Calculated properties

formula; space group; system; functional; remark; result
Ir3ZnN; Pm-3m; -; DFT-PBE; -; density of states N(E) averaged over approximately EF ± 0.2 eV 0.786 states/eV per atom
rhombohedral AgMg₅; R32; -; PW91; doubtful; density of states N(E) averaged over approximately EF ± 0.2 eV 0.298 states/eV per atom
rhombohedral Cu₃Ru; R3̄m; -; RPBE; -; "density of states N(E) averaged over approximately EF ± 0.2 eV 0.760 states/eV per atom; ⟨vF⟩ 4.335 10⁵ m/s"
monoclinic HfN₄Zr₃; C2/m; +0.8% uniaxial deformation along [010]; rev-vdW-DF2; -; density of states N(E) averaged over approximately EF ± 0.2 eV 0.312 states/eV per atom
orthorhombic Ga₂LaPd; Cmmm; pressurized to 9 GPa; rev-vdW-DF2; -; density of states N(E) averaged over approximately EF ± 0.2 eV 0.617 states/eV per atom
Nb; Fm-3m; -; DFT (LDA); -; density of states N(E) averaged over approximately EF ± 0.2 eV 1.553 states/eV per atom
trigonal Al₂AsInN₂; P3m1; -; DFT-PBEsol; -; density of states N(E) averaged over approximately EF ± 0.2 eV 0.190 states/eV per atom
B2 AlCo; Pm3̄m; +3% uniaxial deformation along [111]; DFT-PBEsol; -; "density of states N(E) averaged over approximately EF ± 0.2 eV 0.440 states/eV per atom; ⟨vF⟩ 3.129 10⁵ m/s; strain energy per atom 10.38 meV per atom; σ_uniaxial (tensile > 0) 9.544 GPa"
orthorhombic Co₅Ir; Amm2; pressurized to 1.5 GPa; DFT-PBEsol; -; "density of states N(E) averaged over approximately EF ± 0.2 eV 1.105 states/eV per atom; spin polarisation of the electronic states near the Fermi level -22.65 %; largest local spin magnetic moment μ_spin 1.816 μB"
PtIrSi2; Pmn21; +1% biaxial strain in the (001) plane; DFT-r2SCAN; -; density of states N(E) averaged over approximately EF ± 0.2 eV 0.125 states/eV per atom
trigonal HfMoN₄W₂; P3̄m1; +1.5% (101̄0) biaxial strain; DFT-r2SCAN; -; "density of states N(E) averaged over approximately EF ± 0.2 eV 0.344 states/eV per atom; strain energy per atom 10.22 meV per atom; mean in-plane normal stress in the tension-positive convention 10.43 GPa"
tetragonal S₅TaV; I4mm; pressurized to 4.5 GPa; DFT-PBEsol; -; density of states N(E) averaged over approximately EF ± 0.2 eV 0.520 states/eV per atom
monoclinic CSi₇; Pm; -; GFN1-xTB (tight binding); -; "density of states N(E) averaged over approximately EF ± 0.2 eV 0.052 states/eV per atom; isotropic shear modulus μ (Hill approximation) 50.96 GPa; Young's modulus E in the Hill approximation 129.2 GPa; isotropic Poisson ratio (VRH) 0.268; empirically estimated Vickers hardness 7.694 GPa; vL (polycrystal) 8.376 km s⁻¹"
orthorhombic GaSTeTl; Fmmm; pressurized to 1 GPa; MS2; -; density of states N(E) averaged over approximately EF ± 0.2 eV 0.228 states/eV per atom
HfTi3; Imm2; -1.2% uniaxial strain along [100]; vdW-DF2; -; "density of states N(E) averaged over approximately EF ± 0.2 eV 1.144 states/eV per atom; ⟨vF⟩ 2.513 10⁵ m/s; strain energy per atom 0.785 meV per atom; σ_uniaxial (tensile > 0) -1.302 GPa"
monoclinic Cu₅Ni₃; P2/m; +1.5% biaxial (010) strain at constant perpendicular cell length; revPBE; doubtful; density of states N(E) averaged over approximately EF ± 0.2 eV 0.945 states/eV per atom